RPBE//rev-vdW-DF2 predicts that *C2H6 → *C2H5 + *H over Mo(111) (remark: not checked against measurements) has a ΔE_rxn (species adsorbed separately) of 0.02 eV. harmonic transition-state theory on RPBE//rev-vdW-DF2 gives the conversion of adsorbed CH2CHCCHCHCHC and adsorbed oxygen into adsorbed CHCHCCHCHCHC and adsorbed OH on Rh(111) a log10 of the forward rate constant in site⁻¹ s⁻¹ at 200 °C and unit coverages of -0.7, a log10 of the forward rate constant in site⁻¹ s⁻¹ at 300 °C and unit coverages of 1.7, a log10 of the forward rate constant in site⁻¹ s⁻¹ at 400 °C and unit coverages of 3.5 and a log10 of the reverse rate coefficient in s⁻¹ per surface site at 300 °C, for unit coverages of the reacting species of 3.7. PBE0-D3(BJ)//ωB97X-D3(BJ) gives the gas-phase ion-pair formation e⁻ + Sn(allyl)Cl3 → SnCl3⁻ + allyl⁺ + e⁻ (remark: not checked against measurements) a thermochemical onset at 0 K of 6.30 eV. r2SCAN ΔSCF on HSE06 geometries predicts that the mean line of the regular O atoms inside the monoclinic HfO2 in a stack of monoclinic-phase (001) HfO2 on top of a-SiO2 (remark: one small model of the interface) has a core-level O 1s binding energy (from the valence band maximum of monoclinic HfO2, calibrated to one measured line) of 528.12 eV. DD-PBE0 on HSE06 geometries gives a Ga vacancy defect next to an O-on-As substitution in zinc-blende gallium(III) arsenide (charge 0, spin 1, about Cs symmetry, nucleus: Ga with 4 As at 2.44 to 2.47 Å, 2.44 Å from the atom with the most spin, mean of 2 alike) a local spin population from Voronoi analysis of 0.012 electrons. ωB97M-V//PBE0-D3(BJ) predicts that the gas-phase reaction CH2C(OH)CHCO → CH2C(CH)OH + CO (remark: not checked against measurements; a species has a lower, rearranged form) has a ΔH_rxn at 298 K of 289.3 kJ mol⁻¹. r²SCAN predicts that an O atom (bonded to 2 In and 1 Ga; 3.43 Å from the defect) at an O vacancy (charge +2; the missing O was bonded to 3 In and 1 Ga; nearest metals In at 2.2 Å, Ga at 2.2 Å, In at 2.4 Å, In at 2.9 Å and Zn at 3.5 Å) in amorphous InGaZnO4 (remark: not checked against measurements; a learned potential made the glass; without the cell's charged background, about 0.2 eV higher per unit of positive charge; with the core hole its sign may differ) has a ΔEB(O 1s, initial state) with respect to the pristine-film O average of -0.25 eV and an initial-state O 1s core-level binding energy shift relative to the same atom in the defect-free structure of 0.09 eV. r2SCAN+rVV10 gives the reaction O-H* + MoO2Cl2 → O-MoO2Cl* + HCl at a full inhibitor layer of methanesulfonic acid (bound by MeSO3H + OH* → CH3SO3* + H2O; 3.6 per nm²), less one molecule per cell, on a-Al2O3 slab with 7.2 surface OH per nm² (1.11 nm² cell) (remark: not checked against measurements; one patch of a glass that a learned potential made; the slab has a lower form) an energy of the transition state with respect to the separated reactants of 0.05 eV, an Ea from the adsorbed state of 1.34 eV and an energy of the separated products relative to the separated reactants of -0.03 eV. transition-state theory on optB88-vdW//r2SCAN+rVV10 gives the reaction BuSH → C4H9S* + H* (by C-H scission; BuSH = butanethiol) on bare ruthenium(10-10) (0.92 nm² cell, gas at 10 Pa) (remark: r2SCAN+rVV10 missed its lab check on sticking probabilities; assumes that the H is carried off; its electronic state is in doubt; r2SCAN+rVV10's magnetism here may be an artefact; with estimated vibrations) a log10 of the net rate per site in s⁻¹ at 150 °C, for this reaction in the absence of competing ones of 4.4, a log10 of the net rate per site in s⁻¹ at 250 °C, for this reaction in the absence of competing ones of 4.4, a log10 of the net rate per site in s⁻¹ at 350 °C, for this reaction in the absence of competing ones of 4.3 and a log10 of the net rate per site in s⁻¹ at 450 °C, for this reaction in the absence of competing ones of 4.3. ωB97M-V//ωB97X-D3(BJ) predicts that gas-phase elimination of an atomic chlorine anion from AlFCl⁻ to leave AlF (remark: not checked against measurements) has a D(0 K) of 1.42 eV. r2SCAN+rVV10 gives a Cl-on-Se substitution in monoclinic arsenic(III) selenide (on the 4e site with 2 As neighbours at a mean 2.41 Å) a r_min(Cl–As), charge state q = +1 of 2.25 angstrom, a Δr(Cl) from the lattice site, q = +1 of 0.18 angstrom, a r_min(Cl–As), charge state q = 0 of 2.25 angstrom, a Δr(Cl) from the lattice site, q = 0 of 0.31 angstrom, a r_min(Cl–As), charge state q = -1 of 2.24 angstrom and a Δr(Cl) from the lattice site, q = -1 of 0.35 angstrom. LC-ωPBE-D3(BJ)/SMD//B3LYP-D4 predicts that the aqueous-phase reaction of two molecules of HF with the low-k SiCOH model cluster Si(OSiH3)3–CH3 that breaks the Si–C bond (3 further explicit waters, etchant at 1 mol/L, its parts already together, associative path) (remark: this method missed its lab check; the change with temperature is unreliable) has a log10 of the per-bond transition state theory rate in s⁻¹ at 80 °C with 1 M preformed etchant complex of -15.8.